[rev-vdW-DF2] decomposition of surface-bound Al(CH₃)F to surface-bound Al(CH₃) and fluorine adatom on Mo(110) (remark: this method missed its lab check): forward activation barrier from the adsorbed reactant = 0.43 eV
[r2SCAN+rVV10//rev-vdW-DF2] the reaction CH3OH* → CH3O* + H* on Ru(0001) precovered with 1.9 (EtCp) per nm², 1.59 nm² cell (remark: the same calculation in rev-vdW-DF2 missed its lab check on clean surfaces' barriers): forward activation barrier from the adsorbed reactant = 0.55 eV, Ea,rev (from separately adsorbed products) = 1.43 eV
[optB88-vdW//rev-vdW-DF2] decomposition of surface-bound CCHCHCCHC(C)O to surface-bound CCHCHCCHCC and oxygen adatom on Rh(211) (remark: the same calculation in rev-vdW-DF2 missed its lab check): forward activation barrier from the adsorbed reactant = 0.87 eV
[r2SCAN+rVV10//rev-vdW-DF2] decomposition step of surface-bound cyclic CH(CH₂CH₃)CH₂CH₂CH₂CH₂ to cyclic C(CH₂CH₃)CH₂CH₂CH₂CH₂ plus adsorbed H on Ir(111) (remark: the same calculation in rev-vdW-DF2 missed its lab check; further bonds break past the saddle): forward activation barrier from the adsorbed reactant = 0.76 eV, TS energy vs. gas-phase reactant = -0.35 eV
[rev-vdW-DF2] H transfer from adsorbed SiH₂Br to the Mo/Si-terminated tetragonal MoSi₂(110) surface to give SiHBr* and H* (remark: this method missed its lab check; a lower path, on which other bonds change too, may exist; further bonds break past the saddle): forward activation barrier from the adsorbed reactant = 0.49 eV